According to PBEsol+D3, Zn4SeSPo2 (I-4) (+2% uniaxial strain along [110]) has an average volume per atom of 25.4 A^3/atom.